crystal & space group & method & result \\
\hline
iron aluminum boride Fe₃Al₂B₂ & P2/m, #10 & r2SCAN meta-GGA & electrons per atom (filled shells, Fe 3d) 7.0; band centre from the Fermi level (filled shells, Fe 3d) -2.32 eV; electrons per atom (filled shells, Al 3p) 2.2; band centre from the Fermi level (filled shells, Al 3p) -4.50 eV; electrons per atom (filled shells, B 2p) 2.7; band centre from the Fermi level (filled shells, B 2p) -5.57 eV \\
yttrium platinum oxide Y₂Pt₂O₇ & Fd3̄m, #227 & r2SCAN meta-GGA & electrons per atom (filled shells, Y 4d) 1.1; band centre from the valence band top (filled shells, Y 4d) -3.78 eV; electrons per atom (filled shells, Pt 5d) 7.6; band centre from the valence band top (filled shells, Pt 5d) -3.57 eV; electrons per atom (filled shells, O 2p) 4.9; band centre from the valence band top (filled shells, O 2p) -3.55 eV \\
CaGeF₆ & P312, #149 & r2SCAN meta-GGA & electrons per atom (filled shells, Ge 4s) 0.5; band centre from the valence band top (filled shells, Ge 4s) -6.18 eV; electrons per atom (filled shells, Ge 4p) 0.7; band centre from the valence band top (filled shells, Ge 4p) -3.46 eV; electrons per atom (filled shells, F 2p) 5.6; band centre from the valence band top (filled shells, F 2p) -1.31 eV \\
rubidium scandium hafnium telluride Rb₂Sc₂HfTe₆ & C2/m, #12 & r2SCAN+rVV10 & electrons per atom (filled shells, Te 5p) 4.7; band centre from the valence band top (filled shells, Te 5p) -2.35 eV \\
intermetallic Sc₄Zn₃Al & R3̄m, #166 & r2SCAN meta-GGA & electrons per atom (filled shells, Sc 3d) 2.1; band centre from the Fermi level (filled shells, Sc 3d) -1.61 eV; electrons per atom (filled shells, Zn 3d) 9.9; band centre from the Fermi level (filled shells, Zn 3d) -7.27 eV; electrons per atom (filled shells, Al 3p) 3.0; band centre from the Fermi level (filled shells, Al 3p) -2.25 eV \\
intermetallic ScZrNiPt & F4̄3m, #216 & r2SCAN meta-GGA & electrons per atom (filled shells, Pt 5d) 8.9; band centre from the Fermi level (filled shells, Pt 5d) -4.34 eV \\
Ba₃As₂P₄O₁₆ & C2/c, #15 & r2SCAN meta-GGA & electrons per atom (filled shells, P 3p) 1.1; band centre from the valence band top (filled shells, P 3p) -4.84 eV; electrons per atom (filled shells, O 2p) 5.1; band centre from the valence band top (filled shells, O 2p) -2.75 eV \\
KSrAsO4 & P212121 & r2SCAN meta-GGA & electrons per atom (filled shells, O 2p) 5.1; band centre from the valence band top (filled shells, O 2p) -1.64 eV \\
intermetallic Ba₈AuZn₂ & C2/m, #12 & r2SCAN meta-GGA & electrons per atom (filled shells, Ba 5p) 6.0; band centre from the Fermi level (filled shells, Ba 5p) -14.49 eV; electrons per atom (filled shells, Au 5d) 9.8; band centre from the Fermi level (filled shells, Au 5d) -4.42 eV; electrons per atom (filled shells, Zn 3d) 10; band centre from the Fermi level (filled shells, Zn 3d) -7.07 eV \\
rock-salt strontium polonide & - & r2SCAN+rVV10 & electrons per atom (filled shells, Po 6p) 5.4; band centre from the valence band top (filled shells, Po 6p) -1.38 eV \\
intermetallic Rh₂VAl & P4/mmm, #123 & r2SCAN meta-GGA & electrons per atom (filled shells, Rh 4d) 8.4; band centre from the Fermi level (filled shells, Rh 4d) -3.25 eV; electrons per atom (filled shells, V 3d) 3.7; band centre from the Fermi level (filled shells, V 3d) -2.13 eV; electrons per atom (filled shells, Al 3p) 2.2; band centre from the Fermi level (filled shells, Al 3p) -4.34 eV \\
Ag₄HgGe₂S₇ & Cc, #9 & r2SCAN meta-GGA & electrons per atom (filled shells, Ge 4p) 2.2; electrons per atom (filled shells, S 3p) 4.7; band centre from the valence band top (filled shells, S 3p) -3.09 eV \\